Within r2SCAN+rVV10, RbBiSe2 (R-3m) is found to have a G of 22 GPa and an elastic modulus (E) of 54 GPa.
SrIr2O6 (P-31m) was studied in r2SCAN, where its G equals 41 GPa and its elastic modulus (E) equals 109 GPa.